Computed values

Crystal & Case & Method & Remark & ¹⁷O quadrupolar coupling constant C_Q [MHz] \\
\hline
reduced-density amorphous InGaZnO$_4$ (ρ = 5.24 g cm⁻³) & O atom (bonded to 2 In and 2 Zn; 3.40 Å from the defect) at an O vacancy holding one H (charge +1; as H on metal; the missing O was bonded to 1 Ga and 2 Zn; nearest metals Ga at 1.9 Å, Zn at 2.1 Å, Zn at 2.2 Å, Zn at 3.0 Å and Ga at 3.0 Å) & HSE06 on r2SCAN geometries & such values missed their lab check; a learned potential made the glass; includes a lasting rearrangement of the glass & -1.39 \\